Calculated properties

α-cristobalite SiO2(101) surface with 4.9 single silanol groups per nm², band of the O-H stretch of weakly hydrogen-bonded OH bonded to Si (the lower in wavenumber of 2 such; one mode per cell) at the reacting site after the step O-SiMe3* + AlMe3 → O-AlMe2* + SiMe4 (earlier: SiMe3(NMe2) binds at O-H and loses NMe2 as HNMe2), 1.6 nm² surface cell by rev-vdW-DF2 (remark: not checked against measurements; the product may have lower forms) -> infrared intensity (per cell, field normal to the surface) 94 km/mol
amorphous InGaZnO4 with 6.9 OH per nm², band of the bend of OH bonded to two Zn (mixed with the bend of OH bonded to Ga and Zn; the higher in wavenumber of 2 such; 2 modes per cell) at the reacting site after the step O-H* + O-AlCl2* → (O)2AlCl* + HCl (earlier: AlCl3 monomer binds at O-H and loses Cl as HCl), 1.2 nm² cell by r2SCAN+rVV10 (remark: not checked against measurements; one small patch, and a learned potential made the glass; other bonds also changed, which the equation doesn't show; the product may have lower forms) -> infrared intensity (per cell, field normal to the surface) 37 km/mol
clean Mo(110), band of the C-H stretch of CH bonded to two C and Co (the higher in wavenumber of 2 such; 3 modes per cell) at the reacting site after the step CoCp(CO)2 → Co(C5H5)(CO)* + CO*, 1.1 nm² surface cell by rev-vdW-DF2 (remark: not checked against measurements; the product may have lower forms) -> infrared intensity (per cell, field normal to the surface) 0.8 km/mol
Si(110) covered with hydrogen except at the reacting site, band of the symmetric Sn-Cl stretch of Cl bonded to Sn (mixed with the motion of the slab's own bonds; 2 modes per cell) at the reacting site after the step SnCl4(g) → SnCl3* + Cl* (at two bonded surface atoms (bare Si and bare Si)), 1.3 nm² surface cell by PBEsol (remark: not checked against measurements; the product may have lower forms; less sure, as it couples to atoms that were held) -> infrared intensity (per cell, field normal to the surface) 13 km/mol
clean Ru(0001), band of the Ru-F stretch of F bonded to Ru and W (mixed with the skeletal bend at W bonded to five F and three Ru; one mode per cell) at the reacting site before the step WF5* → WF4* + F* (earlier: WF6 dissociates at its bond to F), 1.0 nm² surface cell by rev-vdW-DF2 (remark: not checked against measurements) -> infrared intensity (per cell, field normal to the surface) 13 km/mol
NH2/NH-terminated β-Si3N4(0001) (6.0 NH2 nm⁻², 6.0 NH nm⁻²), band of the antisymmetric Si-N stretch of NH2 bonded to two Si (one mode per cell) at the reacting site before the step N-MoF5* + NH3 → N-MoF4(NH2)* + HF (earlier: MoF6 binds at N-H and loses F as HF; one surface proton had also moved), 1.5 nm² surface cell by PBEsol (remark: not checked against measurements; less sure, as it couples to atoms that were held; rough, from few k-points) -> infrared intensity (per cell, summed over both in-plane directions) 200 km/mol
hydroxylated (0001) surface of α-Al2O3 at a bridging OH coverage of 15.3 nm⁻², band of the Mo-F stretch of F bonded to Mo (the higher in wavenumber of 2 such; one mode per cell) at the reacting site after the step O-H* + MoF6 → O-MoF5* + HF, 1.4 nm² surface cell by rev-vdW-DF2 (remark: not checked against measurements; the product may have lower forms) -> infrared intensity (per cell, field normal to the surface) 82 km/mol
clean (-111) surface of HfO2 in the monoclinic phase, band of the symmetric Hf-O stretch of O bonded to two Hf (one mode per cell) at the reacting site after the step HfCl3* → HfCl2* + Cl* (earlier: HfCl4 dissociates at its bond to Cl), 1.3 nm² surface cell by r2SCAN+rVV10 (remark: not checked against measurements; the product may have lower forms) -> infrared intensity (per cell, field normal to the surface) 14 km/mol